Computed values

According to DFT (r2SCAN), a (001)-oriented surface of AlTaO4 (aluminum tantalate) [#12] has an ionization potential of 7.2 eV.

At the DFT (r2SCAN) level, a (102)-oriented surface of Ag1 Al2 Cu1 S4 [#121] shows an ionization potential of 5.7 eV.

According to DFT (r2SCAN), the (11-20) surface of Zn5Se4S [R3m] has an ionization potential of 6.0 eV.

At the r2SCAN+U+rVV10 level, a (0001)-oriented surface of O1-nickel dioxide [#164] (no spin) shows an ionization potential of 8.8 eV.

According to r2SCAN+D4, a (0001)-oriented surface of C3 Ga1 Nd3 [#176] (remark: 4f levels left out) has an ionization potential of 3.5 eV.

At the DFT (r2SCAN) level, the (100) surface of La2SiO4Se [Pbcm] shows an ionization potential of 5.7 eV.

According to DFT (r2SCAN), the (100) surface of CaYAlO4 [I4mm] has an ionization potential of 5.0 eV.

According to r2SCAN+rVV10, the (001) surface of Sr2BeO3 [C2/c] has an ionization potential of 3.2 eV.

According to r2SCAN+rVV10, the (010) surface of Tl2SiS3 [P-1] has an ionization potential of 5.2 eV.

At the DFT (r2SCAN) level, a (100)-oriented surface of Ba1 Te4 Tm2 [#62] (remark: 4f levels left out) shows an ionization potential of 4.5 eV.

At the r2SCAN+rVV10 level, a (10-11)-oriented surface of Mg1 P2 Zn2 [#164] shows an ionization potential of 4.4 eV.

At the DFT (r2SCAN) level, a (01-11)-oriented surface of Nd2 S2 Te1 [#164] (remark: 4f levels left out) shows an ionization potential of 5.6 eV.

At the DFT (r2SCAN) level, a (101)-oriented surface of Ca1 O2 Zn1 [#62] shows an ionization potential of 4.6 eV.

According to r2SCAN+rVV10, the (001) surface of stannite Cu2CdSnSe4 [I-42m] has an ionization potential of 5.0 eV.

At the r2SCAN+rVV10 level, a (100)-oriented surface of O9 Ti4 Tl2 [#12] shows an ionization potential of 5.8 eV.

According to DFT (r2SCAN), the (01-12) surface of PrCuO2 [R-3m] (remark: 4f levels left out) has an ionization potential of 4.3 eV.

At the DFT (r2SCAN) level, a (100)-oriented surface of Ag3 Sn1 Te3 [#14] shows an ionization potential of 5.4 eV.

According to DFT (r2SCAN), a (001)-oriented surface of Ag2 Hg1 Se4 Si1 [#121] has an ionization potential of 5.1 eV.

At the DFT (r2SCAN) level, a (100)-oriented surface of Ba1 Na2 S4 Sn1 [#121] shows an ionization potential of 6.5 eV.

According to DFT (r2SCAN), a (010)-oriented surface of Ag2 In2 S5 Zn1 [#8] has an ionization potential of 5.6 eV.

At the DFT (r2SCAN) level, a (111)-oriented surface of Ca1 O6 Pd3 Sr2 [#69] shows an ionization potential of 4.3 eV.

According to r2SCAN+rVV10, a (010)-oriented surface of As3 Ge1 In1 Zn1 [#8] has an ionization potential of 5.1 eV.

According to r2SCAN+U+rVV10, a (211)-oriented surface of pyrochlore Y2Mn2O7 has an ionization potential of 5.5 eV.

At the RPBE level, the (11-22) surface of KZnBi [P-6m2] shows an ionization potential of 3.6 eV.